First-principles data

| Compound | Symmetry | Method | Mean density of states in a window of roughly ±0.2 eV centred on E$_{F}$ [states/eV per atom] |
|---|---|---|---|
| Cu$_{2}$HgPbS$_{4}$ | I$\bar{4}$2m | GAM | 0.235 |